| Crystal | Space group | Functional | Electron effective mass m* [m₀] |
|---|---|---|---|
| Ta$_{2}$PdS$_{6}$ | C2/m, #12 | HSE06 + SOC | 0.46 |
| Li$_{4}$RhZrO$_{6}$ | C2, #5 | r2SCAN meta-GGA | 10.00 |
| Ba3MnTi2O8 | P-3m1 | r2SCAN+U | 1.70 |
| ZnMnS$_{2}$ | P3m1, #156 | r2SCAN meta-GGA | 3.10 |
| KNaHgSe2 | P2/c | r2SCAN+rVV10 | 0.37 |
| C$_{8}$H$_{10}$F$_{2}$N$_{6}$O$_{3}$ | P$\bar{1}$, #2 | r2SCAN+rVV10 | 2.70 |
| KNbOBr$_{2}$Cl$_{2}$ | C2, #5 | r2SCAN+rVV10 | 2.40 |
| C$_{24}$H$_{20}$I$_{2}$N$_{4}$O$_{10}$ | P$\bar{1}$, #2 | r2SCAN+rVV10 | 6.30 |
| K$_{2}$SiO$_{2}$(NH$_{2}$)$_{2}$ | P2$_{1}$/c, #14 | r2SCAN meta-GGA | 0.49 |
| CsRbRu$_{2}$O$_{8}$ | C2/m, #12 | r2SCAN meta-GGA | 14.00 |
| CuTaSe3 | Pnma | r2SCAN meta-GGA | 1.10 |
| CsGdCr2O8 | P-3m1 | r2SCAN meta-GGA | 2.20 |
| C$_{13}$H$_{10}$F$_{3}$NO$_{2}$ | P$\bar{1}$, #2 | r2SCAN+rVV10 | 13.00 |
| Ni$_{2}$Se$_{3}$O$_{8}$ | C2/c, #15 | r2SCAN+U | 2.00 |
| C$_{6}$H$_{4}$CdN$_{6}$O$_{8}$Pb$_{2}$ | C2/c, #15 | r2SCAN+rVV10 | 2.70 |
| RhTaO$_{4}$ | I4$_{1}$md, #109 | r2SCAN meta-GGA | 2.30 |